First-principles data

## Na3SbSeS3 [R3m]
DFT-r2SCAN results
computed widest gap near the Fermi level: 2.153 eV
computed gap between filled and empty levels: 2.153 eV

## BaSbCl [Cc]
DFT-PBE results
remark: doubtful: the gap is so narrow that the bands may be crossed or inverted
computed band gap: 0.08 eV

## BaTl2 [P63/mmc], (10-10) facet, t_film = 9.1 Å
DFT (LDA) results
remark: doubtful: it includes the strain energy of another functional's geometry
surface energy: 0.95 J/m2

## ZnSnN2 [Pca21]
DFT-PBE results
lattice constant a: 5.900 Å
lattice constant b: 6.870 Å
lattice constant c: 5.552 Å
density: 6.260 g/cm³
mean distance to the nearest neighbour: 2.049 Å
shortest distance between two atoms: 2.020 Å

## Y2Sc2InN5 [R3m]
DFT (LDA) results
remark: doubtful: it includes the strain energy of another functional's geometry
formation energy: -1.94 eV/atom

## InGaAlAs3 [Imm2], (100) facet, t_film = 8.3 Å
DFT-HSE06 results
computed smallest direct gap: 1.757 eV

## CdSnI3Br [Cm], freestanding sheet, 2-layer slab
rev-vdW-DF2 results
remark: doubtful
electron affinity: 4.36 eV

## MoSSe [C2/m], sheet, 1 layer
PBE+D3(BJ) results
electron effective mass: 0.52 m_e

## Al7P3As4 [C2]
PET-OMat-S (machine-learned potential) results
formation energy: -0.54 eV/atom

## YScInN3, (010) slab, slab thickness of about 7 Å, surface indexed in the ordered cell
DFT-HSE06 results
computed band gap: 2.31 eV

## Li2PNO2 [Cmc21], Si substituting for P, 1 in 6
DFT-r2SCAN results
substitution energy: 1.22 eV

## NbW3Te4Se4, freestanding sheet
DFT-PBEsol results
density of states within about 0.4 eV of the Fermi level: 0.511 states/eV per atom

## LaIrGe3 [I4mm]
DFT-r2SCAN results
density of states within about 0.2 eV of the Fermi level: 0.288 states/eV per atom

## Si7C [P-43m], neutral Si-on-C antisite, 32-atom cell, Si-rich
DFT-PBE results
formation energy: -0.08 eV

## ordered Sc0.6In0.4N [Immm]
DFT-PBEsol results
bulk modulus: 199 GPa

## BaCd11 [I41/amd], Ag_Cd center (site 2 of 3), site fraction 1/22
DFT-r2SCAN results
lattice constant a: 12.05 Å
lattice constant c: 7.736 Å
mean distance from the doped site to its 12 nearest neighbours: 3.196 Å
change in volume per atom: -0.816 %

## KCaCO3F [P-6m2], neutral Ca_i center, 28-atom host supercell
HSEsol results
computed widest gap near the Fermi level: 2.997 eV
computed gap between filled and empty levels: 2.563 eV

## Ge3Si3N8 [Pm], Al substituting for Ge (site 2 of 3), 1 in 6
DFT-PBEsol results
lattice constant a: 7.867 Å
lattice constant b: 2.986 Å
lattice constant c: 7.828 Å
mean distance from the doped site to its 4 nearest neighbours: 1.836 Å
change in volume per atom: 0.308 %

## In2NP [P3m1], (11-20) facet, t_film = 7.6 Å
DFT-PBEsol results
computed smallest direct gap: 0.684 eV

## NbMoS4 [P-6m2]
optB88-vdW results
density of states within about 0.4 eV of the Fermi level: 0.368 states/eV per atom

## aluminum antimonide, (110) facet, t_film = 6.6 Å
HSE06@PBE results
electron affinity: 4.61 eV
measured: electron affinity 3.65 eV (single crystal, (110) face, photoelectric threshold minus gap)

## t-hafnium oxide, (100) facet, t_film = 9.0 Å
HSE06@PBE results
electron affinity: 1.50 eV
measured: HfO2 (phase not stated): electron affinity 2.5 eV

## WC-type tantalum nitride, (11-20) facet, t_film = 10.2 Å
DFT-PBEsol results
density of states within about 0.2 eV of the Fermi level: 0.425 states/eV per atom

## In3Al2As2Sb3 [Imm2], neutral In_Al center (next to 2 As and 2 Sb), 30-atom host supercell
DFT-PBE results
mean outward shift of the defect site's first shell of neighbours: 0.145 Å
largest shift of a host atom: 0.152 Å